DFT results

Q: What does LAK on r2SCAN geometries give for a Zn atom (neighbours O at 1.89, 1.93 and 2.03 Å; H at 1.66 Å; nearest metal Zn at 2.90 Å; 1.66 Å from the defect) at interstitial H (charge 0; as H on metal; nearest metals Zn at 1.7 Å, Zn at 1.8 Å, Zn at 2.5 Å, Zn at 3.1 Å and In at 3.3 Å) in amorphous In-Zn oxide (In:Zn = 1:2) (remark: a learned potential made the glass; the structure isn't a minimum in HSE06; this form is never the stable one in HSE06)?
A: The l = 0 component of the spin population in the atom's PAW augmentation sphere is -0.001 electrons, the p-orbital spin population in the atom's PAW sphere is 0.017 electrons and the d spin density integrated over the atom's PAW sphere is 0.035 electrons.